DFT results

With r2SCAN, we obtain for Lu1 O4 P4 Y3 Zn4 (space group Pm) a Lu–neighbour distance averaged over the 4 closest atoms of 2.256 Å and an Y–neighbour distance averaged over the 4 closest atoms of 2.294 Å.